Calculated properties

When Al$_{2}$NP in #156 (biaxially strained by +1% in the (0001) plane) is calculated with BLYP, the volume per atom is 16 Å³/atom.
When wurtzite BeTe in P63mc is calculated with MACE-MPA-0 (machine-learned potential), the volume per atom is 23 Å³/atom.
We ran DFT (PBEsol) on Sr4SnPbO8 in C2/m and found that its volume per atom is 15 Å³/atom.
When Si$_{3}$C in #31 (biaxially strained by -0.5% in the (100) plane) is calculated with GFN1-xTB (tight binding), the volume per atom is 16 Å³/atom.
We ran HISS on Ti$_{3}$InN in #221 and found that its volume per atom is 14 Å³/atom.
When Ca$_{6}$Se$_{3}$O$_{2}$ in #12 is calculated with DFT (PBEsol), the volume per atom is 22 Å³/atom.
When LuAuO$_{2}$ in #166 is calculated with DFT (PBEsol), the volume per atom is 15 Å³/atom.
We ran DFT (PBEsol) on Al2GaInN4 in R-3m (+2% (0001) biaxial strain) and found that its volume per atom is 10 Å³/atom.
When Ba4Pd2CuAuP4 in Imm2 is calculated with DFT-LDA, the volume per atom is 23 Å³/atom.
We ran r2SCAN meta-GGA on Ga$_{2}$GeS in #166 and found that its volume per atom is 18 Å³/atom.
When LaW$_{2}$SiGeC in #99 is calculated with PET-OMAD-S (machine-learned potential), the volume per atom is 16 Å³/atom.
We ran MACE-MPA-0 (machine-learned potential) on TiTa$_{2}$W$_{3}$ in #10 and found that its volume per atom is 17 Å³/atom.
When Sr2SCl2 in R-3m is calculated with r2SCAN+D4, the volume per atom is 30 Å³/atom.
We ran r2SCAN+D3(BJ) on AlGaS$_{2}$F$_{2}$ in #6 and found that its volume per atom is 19 Å³/atom.
We ran HSE06 hybrid DFT on HfNb$_{2}$WP$_{4}$ in #25 and found that its volume per atom is 16 Å³/atom.
We ran MS-B86bl on AlTlSb$_{2}$ in #122 and found that its volume per atom is 33 Å³/atom.